Simulation summary

| Compound | Space group | Method | Result |
|---|---|---|---|
| Cs2Cu2S4Ti | P42/mcm | r²SCAN with spin–orbit coupling | valence spin splitting 0.00 meV; valence spin splitting coefficient α 0.00 eV Å; conduction spin splitting 0.00 meV; conduction spin splitting coefficient α 0.00 eV Å |
| Fr2I6LiY | Fm-3m | r²SCAN with spin–orbit coupling | valence spin splitting 0.00 meV; valence spin splitting coefficient α 0.00 eV Å; conduction split off energy 0.058 eV; conduction spin splitting 0.00 meV; conduction spin splitting coefficient α 0.00 eV Å |